DFT results

MACE-MPA-0 (machine-learned potential) run on L12 NbRu3 (Pm-3m, cubic), Gd substituting for Nb (Gd_Nb), substitution level 1/8 finished: substitution energy = 1.31 eV
r²SCAN+SOC run on Mg3Y3AgCuZn (P3, trigonal), In substituting for Zn (In_Zn), substitution level 1/6 (remark: doubtful: it includes the strain energy of another functional's geometry) finished: substitution energy = -0.53 eV
PBEsol run on CsSrF3 (Pm-3m), Ba substituting for Sr, 1 in 8 finished: substitution energy = 0.64 eV
rev-vdW-DF2 run on MgTl2SnTe4 (I-42m, tetragonal), Al substituting for Sn (Al_Sn), substitution level 1/4 (remark: doubtful: it includes the strain energy of another functional's geometry) finished: substitution energy = -0.29 eV
PET-OMAD-S (machine-learned potential) run on Sr2AuGe3 (Fmmm, orthorhombic), Cd substituting for Au (Cd_Au), substitution level 1/4 finished: substitution energy = 1.10 eV
r²SCAN+rVV10 run on Ba8Pd3Cu (R-3m, rhombohedral), In substituting for Pd (In_Pd), substitution level 1/6 finished: substitution energy = 1.10 eV
LDA run on CaAg2 (Imma, orthorhombic), Zr substituting for Ca (Zr_Ca), substitution level 1/8 (remark: doubtful: it includes the strain energy of another functional's geometry) finished: substitution energy = 1.51 eV
PBEsol run on Ca3Pt8In (R3m, rhombohedral), Sn substituting for In (Sn_In), substitution level 1/4 finished: substitution energy = 0.25 eV
BEEF-vdW run on Rh4CuAl3 (Pmmm, orthorhombic), Pt substituting for Rh (Pt_Rh) (next to 8 Al and 6 Rh), substitution level 1/16 (remark: doubtful: it includes the strain energy of another functional's geometry) finished: substitution energy = 0.02 eV
HSE06 run on Mg3In2Sn3 (P-1, triclinic), Cd substituting for Sn (Cd_Sn) (next to 4 In, 6 Mg and 2 Sn), substitution level 1/12 (remark: doubtful: the cells may differ in a second way, such as a distortion that only some of them made, so their differences needn't come from the stated change) finished: substitution energy = -0.08 eV
PET-OMat-S (machine-learned potential) run on c-hafnium(IV) nitride, Lu substituting for Hf (Lu_Hf), substitution level 1/24 finished: substitution energy = 0.53 eV
r²SCAN+SOC run on YZnIn2 (P4/mmm, tetragonal), La substituting for Y (La_Y), substitution level 1/8 finished: substitution energy = 0.22 eV
r²SCAN run on MgIrGe (P-62m), Al substituting for Ge (next to 3 Ir and 6 Mg), 1 in 9 finished: substitution energy = 0.14 eV
r²SCAN+rVV10 run on MnSb2S4 (P-1), Cl substituting for S (site 2 of 4), 1 in 16 (remark: not the ground state) finished: substitution energy = 0.37 eV
PBEsol run on NbAu2 (P6/mmm, hexagonal), W substituting for Nb (W_Nb), substitution level 1/9 (remark: doubtful) finished: substitution energy = 1.95 eV
PBEsol run on AgCu (R-3m), Cd substituting for Cu, 1 in 16 finished: substitution energy = -0.37 eV
HSE06+D3(BJ) run on In4Te2SeS (R3m, rhombohedral), Sn substituting for In (Sn_In) (site 1 of 4), substitution level 1/16 (remark: doubtful: it includes the strain energy of another functional's geometry) finished: substitution energy = 1.25 eV
r²SCAN-L run on Ti2AlC MAX phase, Pt substituting for Al (Pt_Al), substitution level 1/8 (remark: doubtful: it includes the strain energy of another functional's geometry) finished: substitution energy = -0.16 eV
r²SCAN run on Sr3Sn2O7 (Cmcm), H substituting for O (site 1 of 4), 1 in 28 finished: substitution energy = 5.03 eV
PBEsol run on BaPdAuGe2 (Cmme, orthorhombic), Sr substituting for Ba (Sr_Ba), substitution level 1/6 finished: substitution energy = -0.06 eV
PET-OMat-S (machine-learned potential) run on Sc3Te4 (Cmmm, orthorhombic), vanadium substituting for Sc (site 1 of 2), substitution level 1/12 finished: substitution energy = 2.36 eV
mBEEF run on Rb2PdAgF6 (I4/mmm, tetragonal), Ba substituting for Rb (Ba_Rb), substitution level 1/6 (remark: doubtful: it includes the strain energy of another functional's geometry) finished: substitution energy = -3.06 eV
rMS-RPBEl run on InGa3N4 (Pmm2), O substituting for N (next to 2 Ga and 2 In), 1 in 16 (remark: doubtful: it includes the strain energy of another functional's geometry) finished: substitution energy = -1.75 eV
PBEsol run on Ta4Nb3V (P4/mmm), Mo substituting for Nb (14-fold site), 1 in 12 finished: substitution energy = -0.34 eV
HSE06 run on Cu2HgSiSe4 (Pmn2_1, orthorhombic), Sb substituting for Hg (Sb_Hg), substitution level 1/4 (remark: doubtful: it includes the strain energy of another functional's geometry) finished: substitution energy = 1.93 eV
HSE06 run on CoAu3Al6 (P3m1), Cd substituting for Au (next to 7 Al), 1 in 12 finished: substitution energy = 2.10 eV
PBEsol run on Ca2Pd3Si (R-3m, rhombohedral), Ga substituting for Si (Ga_Si), substitution level 1/4 finished: substitution energy = 0.15 eV
PBEsol run on CaYS2 (R-3m), Ta substituting for Ca, 1 in 7 finished: substitution energy = 4.13 eV
MS-PBEl run on MgFe2 (Fd-3m, cubic), Cu substituting for Mg (Cu_Mg), substitution level 1/8 (remark: doubtful: it includes the strain energy of another functional's geometry) finished: substitution energy = 0.38 eV
r²SCAN+SOC run on TaPd (P4/nmm, tetragonal), As substituting for Ta (As_Ta), substitution level 1/16 finished: substitution energy = 0.56 eV
PBEsol run on BeZn3Te4 (P-4m2, tetragonal), Sb substituting for Te (Sb_Te) (next to 2 Be and 2 Zn), substitution level 1/16 finished: substitution energy = 1.45 eV
r²SCAN run on Ti3Se4 (P6_3/m, hexagonal), Nb substituting for Ti (Nb_Ti), substitution level 1/12 finished: substitution energy = 0.99 eV